We ran HSE06 at r2SCAN's lattice on a La vacancy defect neighboring La-site Al in hexagonal lanthana (charge -3, C1 but nearly Cs symmetry) and found that its mean Al–O distance (defect Al to 4 O neighbours) is 1.801 Å.